At the r2SCAN+SOC level, ZrHf2Ca3N6 (C2/m, monoclinic) (remark: doubtful: it includes the strain energy of another functional's geometry) shows an energy relative to the composition-weighted average of CaHfN2 and CaZrN2 in their R-3m forms of 0.717 meV/atom.